Computed values

Experimentally, MgFe6Ge6 (P6/mmm) has a density of 7.3 g/cm³. hexagonal MgFe₆Ge₆ (magnesium iron germanide) (space group P6/mmm) was studied in r²SCAN, where its density equals 7.34 g/cm^3, its energy relative to competing phases equals 25 meV/atom, its cohesive energy (E_coh) equals 4.14 eV/atom and its density of states at the Fermi level equals 0.25 per eV per atom.
rhombohedral BiHgO₃ (bismuth mercury oxide) (space group R3) was studied in r²SCAN, where its density equals 10.17 g/cm^3, its energy relative to competing phases equals 83 meV/atom and its cohesive energy (E_coh) equals 2.99 eV/atom.